Simulation summary

r2SCAN run on Li3Al2(PO4)3 (C2, No. 5) finished: volume = 12.2 Å³/atom
r2SCAN run on BaPoTeO6 (P-6c2, No. 188) finished: volume = 17.2 Å³/atom
r2SCAN run on MgFeBeH6 (P4/n, No. 85) finished: volume = 6.5 Å³/atom
r2SCAN run on CsTaS3 (Pna21) finished: volume = 30.4 Å³/atom
r2SCAN run on Ba2ZnIrO6 (Fm-3m) finished: volume = 13.3 Å³/atom
r2SCAN run on Pd3Pb2S2 (Cmcm, No. 63) finished: volume = 21.2 Å³/atom
r²SCAN+U+rVV10 run on Rb3Ni2MnCl9 (P4/mmm, No. 123) finished: volume = 23.5 Å³/atom
r2SCAN run on Ca4Ag4Al (I4/mmm, No. 139) finished: volume = 26.3 Å³/atom